DFT results

PET-OMAD-S (machine-learned potential) predicts that Cd3Hg2ZnS6 (space group No. 156) has a ΔHf of -0.50 eV per atom.
revM11 gives half-Heusler HfPdSn (-2.4% (111) biaxial strain) a theoretical minimum direct band gap of 5.788 eV.
DFT-PBEsol predicts that HfTiBS (space group No. 186) has a bulk resistivity at room temperature of 27.3 micro-ohm cm.
SCAN+rVV10 predicts that BaSr2InO (space group P4/mmm) has a volume of 29.3 Å³ per atom.
DFT-r2SCAN predicts that Cd2MgZnS2Se2 (space group No. 6) has a hole conductivity effective mass (directional harmonic mean) of 0.409 m0, a maximum zone-centre vibrational frequency of the computational cell of 332.5 cm^-1 and an E_mix (ref. CdZnSSe and CdMgSSe, both Pm) of -10.30 meV atom⁻¹.
DFT-HSE06 predicts that Cd5Se3Te2 (space group No. 160) (+0.75% strain applied along the [0001] axis) has a volume of 31.5 Å³ per atom.
DFT-PBEsol gives CaMgGa2Al (space group No. 22) a near-Fermi-level density of states (DOS, window half-width ≈ 0.4 eV) of 0.271 states/eV per atom.
DFT-PBEsol predicts that Mg4CdSe5 (space group No. 160) (remark: without LO-TO splitting) has a top zone-centre optical mode of 321 cm^-1.
In the lab, unstrained CdS (P63mc) shows a thermal conductivity of 20 W/(m K) (300 K, approximate). In the lab, unstrained CdS (greenockite, P63mc) shows a thermal conductivity of 14 W/(m K) (in the basal plane). In the lab, unstrained CdS (wurtzite, P63mc) shows a thermal conductivity of 0.2 W/(cm K) (along c). DFT-r2SCAN gives hexagonal cadmium(II) sulfide (-1.5% strain applied along the [1-100] axis) a lowest zone-centre optic mode frequency (negative when imaginary) of 40.83 cm^-1, a Tr(κL)/3 at 300 K of 13.93 W m⁻¹ K⁻¹, a phonon thermal conductivity perpendicular to the c-axis at 300 K of 13.65 W m⁻¹ K⁻¹, a c-axis lattice thermal conductivity at 300 K of 14.49 W m⁻¹ K⁻¹ and an average κL at 300 K (isotopically pure) of 14.67 W m⁻¹ K⁻¹.
DFT-PBEsol predicts that ZrNb2AlC2 (space group No. 194) has a lowest zone-centre optic mode frequency (negative when imaginary) of 67.54 cm^-1, a phonon-limited basal-plane resistivity at 300 K of 13.13 micro-ohm cm, a ρph(300 K) along c of 62.96 micro-ohm cm, an e-ph coupling constant of 0.236 and a 300 K electron mean free path of 11.68 nm.
DFT-r2SCAN predicts that M-type lutetium tantalate (space group No. 15) (-0.5% strain applied along the [001] axis) has an E_strained − E_unstrained of 0.270 meV atom⁻¹ and an applied uniaxial stress (σ > 0 for tension) of -1.469 GPa.
PET-MAD-S 1.6 (machine-learned potential) predicts that WSi5C6 (space group No. 156) has a volume of 10.7 Å³ per atom.